| compound | symmetry | system | method | remark | result | expt. |
|---|---|---|---|---|---|---|
| cubic ZrBaO3 | Pm-3m | ε_biax = +1.6% in the (110) plane | rigid-ion Morse (force field) | - | energy relative to the unstrained cell 7.722 meV/atom; mean in-plane stress, positive in tension 5.094 GPa | - |
| ScInNAs | P3m1 | - | DFT-PBE | - | lattice constant a 3.885 Å; lattice constant c 6.389 Å; density 4.945 g/cm³; mean distance to the nearest neighbour 2.305 Å | - |
| 1T-WS2 | P-3m1 | - | PET-MAD-S 1.6 (machine-learned potential) | doubtful: it includes the strain energy of another functional's geometry | formation energy -0.66 eV/atom | WS2 (hexagonal, P63/mmc): formation enthalpy -259.4 kJ/mol (298 K) |
| AgNi2Ge | Fm-3m | fixed Ni2ZnGe cell | DFT-PBEsol | - | elastic constant C44 62.63 GPa; largest spin moment on one atom 0.000 μB; Poisson's ratio (Hill average) 0.444 | - |